First-principles data

Task: estimate the DFT (PBEsol) result for the neutral point defect V_Pb in monoclinic Pb2Cs2STe2 (C2/m) (28-atom cell, from the pure elements).
Answer: energy of formation 1.0 eV

Q: What does DFT (PBEsol) give for a neutral Ga vacancy (12-fold site) in UFeGa5 (P4/mmm) (28-atom cell, from the pure elements)?
A: The energy of formation is 2.3 eV.

Task: estimate the DFT (PBEsol) result for the neutral point defect Pt_Ni in orthorhombic NiPt2Co (Pmm2) (32-atom cell, from the pure elements).
Answer: energy of formation 0.1 eV

Task: estimate the MS-B86bl result for the neutral point defect V_Pt in orthorhombic Al3Pt (Cmcm) (32-atom cell, Al-rich) (remark: doubtful: it includes the strain energy of another functional's geometry).
Answer: energy of formation 1.1 eV

Task: estimate the PET-OMat-S (machine-learned potential) result for the neutral point defect Zn_Sc in tetragonal ZnSc2Mg (P4/mmm) (32-atom cell, from the pure elements).
Answer: energy of formation 0.4 eV

Q: What does DFT (PBEsol) give for the neutral point defect V_O (site 3 of 3) in tetragonal TaZrAlO6 (P42nm) (36-atom cell, from the pure elements)?
A: The energy of formation is 6.7 eV.

Task: estimate the DFT (r2SCAN) result for the neutral point defect V_Sr (13-fold site) in tetragonal ZnSr4 (I4/mmm) (25-atom cell, Zn-rich).
Answer: energy of formation 1.1 eV

Q: What does PET-MAD-S 1.6 (machine-learned potential) give for the neutral point defect V_Ta in orthorhombic Mo2W5Ta (Pbam) (32-atom cell, from the pure elements)?
A: The energy of formation is 4.0 eV.

Task: estimate the hybrid DFT (HSE06) result for the neutral point defect In_i in orthorhombic Ga2In2PAs3 (Fmm2) (32-atom cell, from the pure elements) (remark: doubtful: it includes the strain energy of another functional's geometry).
Answer: energy of formation 4.1 eV

Task: estimate the DFT (PBEsol) result for a neutral Si vacancy in CoAl6Si2 (P31m) (27-atom cell, from the pure elements).
Answer: energy of formation 1.4 eV

Task: estimate the DFT (PBEsol) result for a neutral Si vacancy (site 2 of 2) in Sn3Ge9Si2 (P1) (28-atom cell, from the pure elements).
Answer: energy of formation 1.4 eV

Q: What does hybrid DFT (HSE06) give for the neutral point defect Ti_i in monoclinic Ti2Se3 (P21/m) (30-atom cell, Se-rich) (remark: doubtful: it includes the strain energy of another functional's geometry)?
A: The energy of formation is 2.9 eV.

Q: What does r²SCAN+D4 give for the neutral point defect Se_i in rhombohedral AgLaSeTe (R-3m) (32-atom cell, from the pure elements)?
A: The energy of formation is 0.5 eV.

Task: estimate the r²SCAN+SOC result for the neutral point defect Ru_Ir in rhombohedral IrRuMo3W3 (R3) (32-atom cell, from the pure elements).
Answer: energy of formation 0.6 eV

Task: estimate the OFR2 result for the neutral point defect V_Pt (next to 1 S, 3 Se and 2 Te) in monoclinic Pt4SSe5Te2 (Pm) (24-atom cell, from the pure elements) (remark: doubtful: it includes the strain energy of another functional's geometry).
Answer: energy of formation 2.7 eV

Q: What does r²SCAN+D3(BJ)-ATM give for the neutral point defect Sn_Zn (6-fold site) in monoclinic SnZn4GeO8 (C2/m) (28-atom cell, from the pure elements)?
A: The energy of formation is 3.2 eV.

Q: What does DFT (PBEsol) give for the neutral point defect V_Ga in trigonal GaNi3LaB (P-31m) (36-atom cell, from the pure elements) (remark: doubtful)?
A: The energy of formation is 1.1 eV.

Q: What does vdW-DF-cx give for a neutral Sc vacancy (site 2 of 3) in Sc6InAlN8 (P-42m) (32-atom cell, from the pure elements) (remark: doubtful: it includes the strain energy of another functional's geometry)?
A: The energy of formation is 9.4 eV.

Q: What does hybrid DFT (HSE06) give for the neutral point defect V_Mn in monoclinic Mn2TaS6 (C2/m) (27-atom cell, from the pure elements) (remark: doubtful: it includes the strain energy of another functional's geometry)?
A: The energy of formation is 3.3 eV.

Q: What does vdW-DF2 give for the neutral point defect In_Pd (next to 4 In and 8 Pd) in tetragonal In2AuPd5 (I4/mmm) (32-atom cell, from the pure elements) (remark: doubtful: it includes the strain energy of another functional's geometry)?
A: The energy of formation is 0.4 eV.

Q: What does MACE-MPA-0 (machine-learned potential) give for the neutral point defect V_Sr in rhombohedral strontium titanate (R-3c) (40-atom cell, from the pure elements)?
A: The energy of formation is 7.7 eV.

Q: What does hybrid DFT (HSE06) give for a neutral Ca vacancy (site 1 of 3) in Ca5MnSe6 (C2/m) (36-atom cell, from the pure elements) (remark: doubtful: it includes the strain energy of another functional's geometry)?
A: The energy of formation is 6.6 eV.

Q: What does DFT (r2SCAN) give for the neutral point defect V_Rh (13-fold site) in tetragonal Rh3Hf2Y (P4/mmm) (24-atom cell, from the pure elements)?
A: The energy of formation is 2.5 eV.

Task: estimate the r²SCAN+SOC result for the neutral point defect C_i in tetragonal BiPd9Hf2 (P4/mmm) (24-atom cell, from the pure elements) (remark: doubtful: it includes the strain energy of another functional's geometry).
Answer: energy of formation 2.7 eV